Simulation summary

crystal, space group, method, result
intermetallic MoRu2Ag, P4/mmm, MS-B86bl, average DOS within approximately ±0.2 eV of the Fermi level 1.255 states/eV per atom; average electron speed at the Fermi level 3.803 10⁵ m/s
HfVW, P3m1, DFT (PBEsol), average DOS within approximately ±0.2 eV of the Fermi level 1.142 states/eV per atom; average electron speed at the Fermi level 3.015 10⁵ m/s; arithmetic mean of the Voigt and Reuss shear moduli 39.51 GPa; modulus of elasticity (Hill average) 110.7 GPa; c11 229.8 GPa; c12 198.6 GPa